According to r2SCAN meta-GGA, C on O's site next to Mg on Hf's site in monoclinic HfO2 (space group P21/c) (charge -2, at a 3-fold site of O, C1 symmetry, atom: the defect's C, with 1 O and 3 Hf as neighbours) has a largest eigenvalue of the on-site force-constant matrix (all other atoms held fixed) of 24.9 eV/Å², an intermediate principal value of the onsite force-constant tensor Φii (all other atoms clamped) of 10.7 eV/Å² and an on-site force constant along the softest direction (all other atoms fixed) of 8.67 eV/Å².

According to r2SCAN meta-GGA, the Sb_Si–N_i center in diamond cubic Si (charge 0, Cs symmetry, atom: the defect's N, with 3 Si as neighbours) has a largest eigenvalue of the on-site force-constant matrix (all other atoms held fixed) of 42.5 eV/Å², an intermediate principal value of the onsite force-constant tensor Φii (all other atoms clamped) of 16.3 eV/Å² and an on-site force constant along the softest direction (all other atoms fixed) of 3.08 eV/Å².

At the r2SCAN meta-GGA level, the P_Si–C_i center in 4H-SiC (4H polytype, charge +1, Cs symmetry, atom: the defect's C, with 1 C and 2 Si as neighbours) (remark: the ground state's spin is unsure) shows a largest eigenvalue of the on-site force-constant matrix (all other atoms held fixed) of 52.3 eV/Å², an intermediate principal value of the onsite force-constant tensor Φii (all other atoms clamped) of 36.0 eV/Å² and an on-site force constant along the softest direction (all other atoms fixed) of 5.38 eV/Å².

At the r2SCAN meta-GGA level, the point defect C_O in sapphire (Al2O3) (charge -1, C2 symmetry, atom: the defect's C, with 4 Al as neighbours) shows a largest eigenvalue of the on-site force-constant matrix (all other atoms held fixed) of 35.7 eV/Å², an intermediate principal value of the onsite force-constant tensor Φii (all other atoms clamped) of 27.4 eV/Å² and an on-site force constant along the softest direction (all other atoms fixed) of 13.9 eV/Å².